Calculated properties

ScNbP2Cl2 (P-6m2) / LDA / density of states within about 0.2 eV of the Fermi energy 0.586 states/eV per atom